La5AgZn4 (P4/mmm, no. 123) by LDA (remark: doubtful: it includes the strain energy of another functional's geometry) => ΔEf -0.25 eV atom⁻¹
ZrV3N4 (Pm-3m, no. 221) by RPA@PBEsol (remark: doubtful: it includes the strain energy of another functional's geometry) => ΔEf -1.12 eV atom⁻¹